Simulation summary

Within MACE-MPA-0 (machine-learned potential), orthorhombic Sn2GeSiO8 (Pmmm, no. 47) is found to have a Hill-averaged shear modulus G_H of 103.5 GPa and an E_Hill of 264.7 GPa.
Within DFT (PBEsol), orthorhombic intermetallic MgHfNb2 (Pmm2, no. 25) (at 8 GPa) (remark: doubtful: the k-mesh, or the interpolation on it, may be too coarse) is found to have an a-axis length of 2.782 Å, a lattice constant b of 4.882 Å, a lattice parameter c of 5.282 Å and a mean nearest-neighbour (NN) spacing of 2.782 Å.
monoclinic indium scandium oxide (InSc3O6) (Cm, no. 8) was studied in MACE-MPA-0 (machine-learned potential) (remark: without LO-TO splitting), where its maximum zone-center phonon frequency (no LO-TO splitting) equals 630 1/cm.
Within r2SCAN meta-GGA, HfSe2O6 (P21/c) (remark: doubtful: it includes the strain energy of another functional's geometry) is found to have an enthalpy of formation of -1.8 eV atom⁻¹.
211 MAX phase chromium aluminum carbide (at 3 GPa) was studied in DFT (PBE), where its a-axis length equals 2.829 Å, its lattice parameter c equals 12.64 Å, its mass density equals 5.422 g/cm3, its mean nearest-neighbour (NN) spacing equals 2.128 Å and its mean bond length between the Cr site and its 3 nearest neighbours equals 1.955 Å. Experiment gives Cr2AlC (H phase, P63/mmc) at ambient pressure a = 2.86, c = 12.82 Å. Experiment gives Cr2AlC (211 MAX phase, P63/mmc) at ambient pressure a density of 5.24 g/cm³.
trigonal hafnium molybdenum nitride (HfMoN2) (P-3m1, no. 164) (-0.8% biaxial strain in the (10-10) plane) was studied in DFT (PBE), where its E_strain equals 2.847 meV/atom and its average of the two in-plane principal stresses (tension taken as positive) equals -5.179 GPa.
orthorhombic gallium indium antimonide (Ga3In2Sb5) (Imm2, no. 44) was studied in PET-MAD-S 1.6 (machine-learned potential) (remark: without LO-TO splitting), where its maximum zone-center phonon frequency (no LO-TO splitting) equals 211 1/cm.
LaY (P-6m2) (at 4 GPa) was studied in r2SCAN meta-GGA, where its density of electronic states g(E) within roughly 0.2 eV on either side of the Fermi level equals 1.468 states/eV per atom.
CdSnO2 (P4mm) was studied in vdW-DF-cx (remark: without LO-TO splitting), where its maximum zone-center phonon frequency (no LO-TO splitting) equals 466 1/cm.
Within DFT-LDA, tetragonal Pb2InAsO6 (P4/mmm, no. 123) is found to have a mass density of 9.238 g/cm3, a mean nearest-neighbour (NN) spacing of 2.077 Å, an a-axis length of 4.001 Å, a lattice parameter c of 7.861 Å and a mean bond length between the As site and its 6 nearest neighbours of 1.914 Å.
Within MACE-MPA-0 (machine-learned potential), tetragonal calcium aluminum niobium oxide (Ca2AlNbO6) (P4/mmm, no. 123) (remark: without LO-TO splitting) is found to have a maximum zone-center phonon frequency (no LO-TO splitting) of 750 1/cm.
Within rigid-ion Morse (force field), tetragonal magnesium zinc oxide (MgZnO2) (P4/mmm, no. 123) (+3% uniaxial strain along [110], other dimensions held) is found to have an E_strain of 6.886 meV/atom and a uniaxial tensile stress (negative in compression) of 7.353 GPa.